Calculated properties

gas-phase reaction AsCl2(NEt2) → AsCl2 + NEt2 by PBE0-D3(BJ) -> As-N bond distance to the departing ligand in the reactant complex 1.796 Å, total Mayer-Wiberg bond order to the leaving ligand 1.02, compliance-based force constant of the bond that breaks 341 N/m, Bader fragment charge of the leaving ligand before dissociation -0.40 e, electronic dissociation energy to unrelaxed fragments 273 kJ mol⁻¹
gas-phase reaction AsMe2(NiPr2) → AsMe2 + NiPr2 by PBE0-D3(BJ) -> As-N bond distance to the departing ligand in the reactant complex 1.842 Å, total Mayer-Wiberg bond order to the leaving ligand 0.91, compliance-based force constant of the bond that breaks 296 N/m, Bader fragment charge of the leaving ligand before dissociation -0.50 e, electronic dissociation energy to unrelaxed fragments 251 kJ mol⁻¹
gas-phase reaction AsMe2(NHtBu) → AsMe2 + NHtBu by PBE0-D3(BJ) -> As-N bond distance to the departing ligand in the reactant complex 1.857 Å, total Mayer-Wiberg bond order to the leaving ligand 0.92, compliance-based force constant of the bond that breaks 274 N/m, Bader fragment charge of the leaving ligand before dissociation -0.49 e, electronic dissociation energy to unrelaxed fragments 275 kJ mol⁻¹
gas-phase reaction AsMe2(hmds) → AsMe2 + hmds, hmds: bis(trimethylsilyl)amido by PBE0-D3(BJ) -> As-N bond distance to the departing ligand in the reactant complex 1.877 Å, total Mayer-Wiberg bond order to the leaving ligand 0.88, compliance-based force constant of the bond that breaks 271 N/m, Bader fragment charge of the leaving ligand before dissociation -0.51 e, electronic dissociation energy to unrelaxed fragments 312 kJ mol⁻¹
the gas-phase reaction As(NHtBu)3 → As(NHtBu)2 + NHtBu by PBE0-D3(BJ) -> As-N bond distance to the departing ligand in the reactant complex 1.857 Å, total Mayer-Wiberg bond order to the leaving ligand 0.89, compliance-based force constant of the bond that breaks 265 N/m, Bader fragment charge of the leaving ligand before dissociation -0.48 e, electronic dissociation energy to unrelaxed fragments 284 kJ mol⁻¹
gas-phase reaction As(NiPr2)3 → As(NiPr2)2 + NiPr2 by PBE0-D3(BJ) -> As-N bond distance to the departing ligand in the reactant complex 1.854 Å, total Mayer-Wiberg bond order to the leaving ligand 0.88, compliance-based force constant of the bond that breaks 267 N/m, Bader fragment charge of the leaving ligand before dissociation -0.50 e, electronic dissociation energy to unrelaxed fragments 249 kJ mol⁻¹